Computed values

rev-vdW-DF2 predicts that TaHCp2 adsorbed on N-terminated ε-TaN(10-11) (remark: a pose with a barely broken bond is lower; some starts fell apart, so it may be short-lived) has a shortest bond from adsorbate Ta to surface N of 2.08 Å, a shortest bond from adsorbate Ta to surface Ta of 2.85 Å, a shortest bond from adsorbate C to surface Ta of 2.35 Å, a shortest bond from adsorbate H to surface Ta of 2.00 Å, a longest Ta-C bond length within the adsorbate of 2.48 Å and a longest C-C bond length within the adsorbate of 1.55 Å.
r2SCAN ΔSCF on r2SCAN+rVV10 geometries predicts that a C atom (bonded to 3 H and Si; one of 3 alike) of intact adsorbed SiHMe3 on hydroxylated m-HfO$_{2}$($\bar{1}$11) slab with 2.3 singly coordinated and 2.3 bridge-bonded OH groups per nm² of surface (coverage 0.76 per nm²) (remark: not checked against measurements) has a core-level C 1s binding-energy shift (relative to C bonded to 3 H and Si in gaseous SiHMe3) of -0.33 eV, an initial-state part of the C 1s shift (relative to C bonded to 3 H and Si in gaseous SiHMe3) of 0.59 eV and a final-state (screening) part of the C 1s shift (relative to C bonded to 3 H and Si in gaseous SiHMe3) of -0.92 eV.
DFT (PBEsol) gives the tetragonal (P42/nmc) phase of Hf$_{0.5}$Zr$_{0.5}$O$_{2}$ doped with Y on 6.25% of cation sites, with 1.56% of the O sites vacant for charge compensation (stress-free, one quasi-random Hf15Zr15Y2O63 cell) (remark: not checked against measurements) a mean optical permittivity of 5.32.
r2SCAN-D4//PBE0-D3(BJ) gives the gas-phase reaction WO(OiPr)4 → W(O)H(OiPr)3 + Me2CO (remark: not checked against measurements) a reaction enthalpy at 298 K of 153.4 kJ/mol.
transition-state theory with Eckart tunneling on r2SCAN-D4//ωB97X-D3(BJ) predicts that the gas-phase ligand exchange NbI5 + SiH2Cl2 → NbClI4 + SiH2ClI (remark: not checked against measurements) has a log10 of the rate constant in cm³ molecule⁻¹ s⁻¹ (100 °C, high-pressure limit) of -26.9, a log10 of the rate constant in cm³ molecule⁻¹ s⁻¹ (200 °C, high-pressure limit) of -24.5, a log10 of the rate constant in cm³ molecule⁻¹ s⁻¹ (300 °C, high-pressure limit) of -22.9 and a log10 of the rate constant in cm³ molecule⁻¹ s⁻¹ (400 °C, high-pressure limit) of -21.7.
LAK on r2SCAN geometries gives an In atom (bonded to 5 O; 2.33 Å from the defect) at interstitial H (charge -1; as a hydroxyl; nearest metals In at 2.3 Å, In at 2.5 Å, Zn at 2.5 Å, In at 2.6 Å and In at 2.8 Å) in amorphous In-Ga-Zn oxide (In:Ga:Zn = 4:2:3) (remark: such values missed their lab check, which had only other elements; a learned potential made the glass; metals trap two of the electrons, and in HSE06 such forms are almost never as stable as charge +1; the sign means little, as η is near 1) a quadrupole coupling C_Q of ¹¹⁵In of 237 MHz.
r2SCAN ΔSCF on r2SCAN+rVV10 geometries gives a surface Si atom (bonded to 3 N, and to Cl of the adsorbate; 0.2 Å below the adsorbate-free surface's top heavy atom) beside the adsorbed product of the step HfCl3* → HfCl2* + Cl* (earlier: HfCl4 dissociates at its bond to Cl) on bare (0001)-oriented β-Si$_{3}$N$_{4}$ surface (coverage 0.67 per nm²) (remark: its lab check passed, but had no case like this; the surface is metastable, as it has a lower form; the product may have lower forms) a core-level Si 2p3/2 binding energy (from the vacuum level of the adsorbate-free surface, calibrated to one measured line) of 106.23 eV, a core-level Si 2p3/2 binding-energy shift (relative to the substrate's own line) of -0.58 eV, an initial-state part of the Si 2p3/2 shift (relative to the substrate's own line) of -0.63 eV and a final-state (screening) part of the Si 2p3/2 shift (relative to the substrate's own line) of 0.05 eV.
LAK on r2SCAN geometries gives a Ga atom (bonded to 4 O at 1.79 to 1.89 Å) in amorphous indium gallium zinc oxide with an atomic ratio of In:Ga:Zn = 2:1:2 (defect-free, quenched sample 4) (remark: such values missed their lab check; a learned potential made the glass) a quadrupole coupling C_Q of ⁷¹Ga of 14.0 MHz.